Calculated properties

RuO₂ (P4₂/mnm, no. 136), Clᵢ migration, at rest Cl takes a site of O and pushes that atom out, in the slowest direction, within the (001) plane; r2SCAN+rVV10 + harmonic transition-state theory on rescaled r2SCAN geometries and vibrations (remark: not checked against measurements; run without spin, though r2SCAN would give the crystal moments; one saddle of the network is mostly a move of host atoms, with an assumed prefactor; an unconverged hop may be higher; most of the impurity would be trapped at vacancies, so a measured diffusivity would be lower; reaching this path from the most stable site may cost more); log10 of the diffusion coefficient in m²/s at 100 °C: -19.6; log10 of the diffusion coefficient in m²/s at 400 °C: -14.3; log10 of the diffusion coefficient in m²/s at 800 °C: -11.8; Arrhenius activation energy Ea of diffusion at 400 °C: 0.88 eV; log10 of the diffusion pre-exponential factor D0 (m²/s) at 400 °C: -7.7
VN (P-6m2, no. 187), Fᵢ migration, on the way F takes a site of N and pushes that atom out, in the slowest direction, nearly isotropic; r2SCAN+rVV10 + harmonic transition-state theory on rescaled r2SCAN geometries and vibrations (remark: not checked against measurements; a lower path may have been missed; most of the impurity would be trapped at vacancies, so a measured diffusivity would be lower); log10 of the diffusion coefficient in m²/s at 100 °C: -60.7; log10 of the diffusion coefficient in m²/s at 400 °C: -36.1; log10 of the diffusion coefficient in m²/s at 800 °C: -24.7; Arrhenius activation energy Ea of diffusion at 400 °C: 4.09 eV; log10 of the diffusion pre-exponential factor D0 (m²/s) at 400 °C: -5.5
NbN (P-6m2, no. 187), Oᵢ migration, in the slowest direction, within the (001) plane; r2SCAN + harmonic transition-state theory (remark: not checked against measurements; a lower path may have been missed; most of the impurity would be trapped at vacancies, so a measured diffusivity would be lower); log10 of the diffusion coefficient in m²/s at 100 °C: -61.4; log10 of the diffusion coefficient in m²/s at 400 °C: -36.6; log10 of the diffusion coefficient in m²/s at 800 °C: -25.0; Arrhenius activation energy Ea of diffusion at 400 °C: 4.14 eV; log10 of the diffusion pre-exponential factor D0 (m²/s) at 400 °C: -5.6
IrSi (Pnma, no. 62), Iᵢ migration, at rest I takes a site of Si and pushes that atom out, in the fastest direction, along [001]; r2SCAN+rVV10 + harmonic transition-state theory on rescaled r2SCAN geometries and vibrations (remark: not checked against measurements; the lowest interstitial has a host atom off its site, which may take a high barrier to reach; the small cell strains the interstitial, raising its energy; the small cell strains the saddle, raising its energy; one saddle of the network is mostly a move of host atoms, with an assumed prefactor; a lower path may have been missed; most of the impurity would be trapped at vacancies, so a measured diffusivity would be lower; reaching this path from the most stable site may cost more); log10 of the diffusion coefficient in m²/s at 100 °C: -48.2; log10 of the diffusion coefficient in m²/s at 400 °C: -29.7; log10 of the diffusion coefficient in m²/s at 800 °C: -21.3; Arrhenius activation energy Ea of diffusion at 400 °C: 3.04 eV; log10 of the diffusion pre-exponential factor D0 (m²/s) at 400 °C: -7.0
HfB₂ (P6/mmm, no. 191), Oᵢ migration, in the slowest direction, within the (001) plane; r2SCAN+rVV10 + harmonic transition-state theory on rescaled r2SCAN geometries and vibrations (remark: not checked against measurements; most of the impurity would be trapped at vacancies, so a measured diffusivity would be lower); log10 of the diffusion coefficient in m²/s at 100 °C: -20.8; log10 of the diffusion coefficient in m²/s at 400 °C: -14.5; log10 of the diffusion coefficient in m²/s at 800 °C: -11.6; Arrhenius activation energy Ea of diffusion at 400 °C: 1.04 eV; log10 of the diffusion pre-exponential factor D0 (m²/s) at 400 °C: -6.7
TaSi₂ (P6₂22, no. 180), Clᵢ migration, in the fastest direction, within the (001) plane; PBEsol + harmonic transition-state theory on rescaled r2SCAN geometries and vibrations (remark: not checked against measurements; one saddle of the network is mostly a move of host atoms, with an assumed prefactor; most of the impurity would be trapped at vacancies, so a measured diffusivity would be lower); log10 of the diffusion coefficient in m²/s at 100 °C: -18.9; log10 of the diffusion coefficient in m²/s at 400 °C: -13.4; log10 of the diffusion coefficient in m²/s at 800 °C: -10.9; Arrhenius activation energy Ea of diffusion at 400 °C: 0.90 eV; log10 of the diffusion pre-exponential factor D0 (m²/s) at 400 °C: -6.7
excess fluorine atom in a-Ti₃₇Al₂₇C₃₆, mean over cells, no tunneling; r2SCAN + harmonic transition-state theory (remark: not checked against measurements; a site's energy may be too low, if the glass itself settled; a cell of the glass isn't fully settled; the settled glass's own saddles weren't calculated, which makes the barrier unsure; a most stable site has a host atom moved to another place, and a lower one may have been missed; the glass itself settled at a site, which makes this unsure; for H in metallic glasses such barriers are mostly above the measured ones; a learned potential made the glass; may be off by several orders of magnitude); log₁₀ D (D in m²/s) at 25 °C: -34.3; log₁₀ D (D in m²/s) at 100 °C: -28.8
TaB2 (P6/mmm), C migration by the interstitial mechanism, in the slowest direction, along [001]; r2SCAN + harmonic transition-state theory (remark: not checked against measurements; the real crystal is probably full of vacancies, unlike this ideal one; most of the impurity would be trapped at vacancies, so a measured diffusivity would be lower); log10 of the diffusion coefficient in m²/s at 100 °C: -17.6; log10 of the diffusion coefficient in m²/s at 400 °C: -12.4; log10 of the diffusion coefficient in m²/s at 800 °C: -10.1; Arrhenius activation energy Ea of diffusion at 400 °C: 0.85 eV; log10 of the diffusion pre-exponential factor D0 (m²/s) at 400 °C: -6.1